Simulation summary

amorphous InGaZnO4 (cooled at 270 K/ps), O atom (bonded to 2 In and 1 Ga at 1.86 to 2.13 Å), defect-free, quenched sample 3
functional: r²SCAN with semicore states
remark: such values missed their lab check; a learned potential made the glass
¹⁷O quadrupole coupling C_Q (eQV_zz/h): 4.64 MHz